Calculated properties

Crystal  System  Method  Remark  Thermodynamic threshold energy at 0 K [eV]
gas-phase dissociative electron attachment e⁻ + Mo(NtBu)2F2 → Mo(NtBu)F2⁻ + NtBu  -  r²SCAN-D4//ωB97X-D3(BJ)  not checked against measurements  3.52
dissociative ionization of gaseous MgH(NH<sub>2</sub>) to MgH⁺ + NH<sub>2</sub> + 2e⁻ by electron impact  -  B2GP-PLYP-D3(BJ)//ωB97X-D3(BJ)  not checked against measurements  10.55
gas-phase electron–RuF6 collision process yielding the RuF5⁺ fragment ion, a neutral F atom and 2 free electrons  -  B2GP-PLYP-D3(BJ)//ωB97X-D3(BJ)  not checked against measurements  13.92
gas-phase ion-pair formation e⁻ + GaMe(NEt2) → GaMe⁺ + NEt2⁻ + e⁻  -  r²SCAN-D4//ωB97X-D3(BJ)  not checked against measurements  8.67
the gas-phase dissociative ionization e⁻ + PH(SiH3) → PH + SiH3⁺ + 2 e⁻  -  r²SCAN-D4//ωB97X-D3(BJ)  not checked against measurements  11.08
dissociative electron attachment to gas-phase CF<sub>3</sub>CHFCHF<sub>2</sub> yielding CHF<sub>2</sub>CFCF<sub>3</sub>⁻ + H  parent molecule: 1,1,1,2,3,3-hexafluoropropane  B2GP-PLYP-D3(BJ)//ωB97X-D3(BJ)  not checked against measurements  1.95
gas-phase dissociative ionization e⁻ + Y(OMe)3 → Y(OMe)2 + OCH3⁺ (rearranged) + 2 e⁻  -  B2GP-PLYP-D3(BJ)//ωB97X-D3(BJ)  not checked against measurements  11.89
gas-phase ion-pair formation e⁻ + TiCpH → TiCp⁺ + H⁻ + e⁻  -  ωB97M-V//ωB97X-D3(BJ)  not checked against measurements  7.90
the gas-phase ion-pair formation e⁻ + BaCl2 → BaCl⁺ + Cl⁻ + e⁻  -  ωB97M-V//ωB97X-D3(BJ)  not checked against measurements  6.37
gas-phase dissociative electron attachment e⁻ + GeMe(NH2)3 → GeMe(NH2)2⁻ + NH2  -  ωB97M-V//ωB97X-D3(BJ)  not checked against measurements  2.35
gas-phase dissociative ionization e⁻ + TeEtCl → TeCl⁺ + C2H5 + 2 e⁻  -  PBE0-D3(BJ)//ωB97X-D3(BJ)  not checked against measurements  10.98
the gas-phase dissociative ionization e⁻ + BH(NH2)2 → BH(NH2) + NH2⁺ + 2 e⁻  -  B2GP-PLYP-D3(BJ)//ωB97X-D3(BJ)  not checked against measurements  16.54
the gas-phase dissociative ionization e⁻ + CrOBr3 → CrOBr2 + Br⁺ + 2 e⁻  -  B2GP-PLYP-D3(BJ)//ωB97X-D3(BJ)  not checked against measurements; spin-contaminated  13.17
gas-phase dissociative electron attachment e⁻ + Si(iBu)Cl2 → SiCl2⁻ + iBu  -  B2GP-PLYP-D3(BJ)//ωB97X-D3(BJ)  not checked against measurements  0.81
the gas-phase dissociative electron attachment e⁻ + Nb(NEt2)3 → Nb(NEt2)2 + NEt2⁻  -  r²SCAN-D4//ωB97X-D3(BJ)  not checked against measurements  2.40
gas-phase dissociative electron attachment e⁻ + GaMe2(NCO) → GaMe2 + NCO⁻  -  PBE0-D3(BJ)//ωB97X-D3(BJ)  not checked against measurements  1.21
gas-phase ion-pair formation e⁻ + GaMe(NH2) → GaMe⁺ + NH2⁻ + e⁻  -  PBE0-D3(BJ)//ωB97X-D3(BJ)  not checked against measurements  9.30
free-electron attachment to vapor-phase SiF(NH<sub>3</sub>) releasing one fluorine atom and leaving Si(NH<sub>3</sub>)⁻ as a loosely bound adduct of its fragments  -  r²SCAN-D4//ωB97X-D3(BJ)  not checked against measurements  5.18
I⁺ + Mg + 2e⁻ channel in the electron ionization of gas-phase MgI  -  CCSD(T)//ωB97X-D3(BJ)  not checked against measurements  12.10
gas-phase dissociative electron attachment e⁻ + InMe2Br → InMeBr⁻ + CH3  -  r²SCAN-D4//ωB97X-D3(BJ)  not checked against measurements  0.32
fragmentation of a free NbH molecule into the Nb⁻ anion and atomic hydrogen upon electron capture  -  r²SCAN-D4//ωB97X-D3(BJ)  not checked against measurements; an atom's spin-orbit lowering may be too small  2.13
the gas-phase dissociative electron attachment e⁻ + SnMe3(dmae) → SnMe3 + dmae⁻  dmae: 2-dimethylaminoethoxo  ωB97M-V//ωB97X-D3(BJ)  not checked against measurements  1.89
the gas-phase ion-pair formation e⁻ + Ru(EtCp)Me(CO)2 → RuMe(CO)2⁺ + EtCp⁻ + e⁻  -  B2GP-PLYP-D3(BJ)//ωB97X-D3(BJ)  not checked against measurements  10.09
the gas-phase dissociative electron attachment e⁻ + PtBr3 → PtBr2⁻ + Br  -  PBE0-D3(BJ)//ωB97X-D3(BJ)  not checked against measurements  -1.79
gas-phase dissociative ionization e⁻ + Zr(NH2)(NMe2)2 → Zr(NH2)(NMe2) + NMe2⁺ + 2 e⁻  -  ωB97M-V//ωB97X-D3(BJ)  not checked against measurements; a ground state's spin is unsure; spin-contaminated; the ion is taken intact, though it has a lower isomer  12.75
the gas-phase dissociative electron attachment e⁻ + CHF2 → CF2 + H⁻  -  ωB97M-V//ωB97X-D3(BJ)  not checked against measurements  1.85
gas-phase dissociative ionization e⁻ + GaMe3(NCMe) → GaMe2(NCMe)⁺ + CH3 + 2 e⁻  NCMe: acetonitrile  ωB97M-V//ωB97X-D3(BJ)  not checked against measurements  7.94
fragmentation of an isolated CF<sub>3</sub>CH<sub>2</sub>OH molecule into CF<sub>3</sub>CH<sub>2</sub>⁻ and OH upon electron attachment  parent molecule: 2,2,2-trifluoroethanol  PBE0-D3(BJ)//ωB97X-D3(BJ)  not checked against measurements  2.60
the gas-phase ion-pair formation e⁻ + OAc → CO2⁻ + CH3⁺ + e⁻  parent molecule: the neutral radical of the acetato ligand  CCSD(T)//ωB97X-D3(BJ)  not checked against measurements  9.68
ion-pair production in the gas phase (e + AsOF → AsF⁺ + O⁻ + e)  -  r²SCAN-D4//ωB97X-D3(BJ)  not checked against measurements  13.51
gas-phase dissociative ionization e⁻ + SiMe2I2 → SiMe2I⁺ + I + 2 e⁻  -  ωB97M-V//ωB97X-D3(BJ)  not checked against measurements  9.81
ion-pair production in the gas phase (e + AlH(NiPr<sub>2</sub>) → Al(NiPr<sub>2</sub>)⁺ + H⁻ + e)  -  r²SCAN-D4//ωB97X-D3(BJ)  not checked against measurements  8.42